Simulation summary

WC gives cubic perovskite potassium niobate a calculated smallest direct gap of 2.115 eV.
GW (G0W0@PBE) predicts that ordered NaTa$_{0.5}$Nb$_{0.5}$O$_3$ (R3, rhombohedral) has a calculated smallest direct gap of 4.074 eV.
PBE predicts that AuCu$_2$Br$_3$ (P3m1, trigonal) (remark: doubtful: the gap is so narrow that the bands may be crossed or inverted) has a calculated smallest direct gap of 0.020 eV.
HSEsol predicts that CsKPdF$_6$ (F-43m, cubic) has a calculated smallest direct gap of 4.487 eV.